r²SCAN+rVV10 predicts that the reaction SnH4(g) → SnH3* + H* (dissociative adsorption) at the two atoms of one dimer (bare Ge and bare Ge) on otherwise H-covered Si(001)-2×1 (2.36 nm² cell) has a length of the new Sn-Ge bond in the product of 2.61 Å and a length of the new H-Ge bond in the product of 1.54 Å.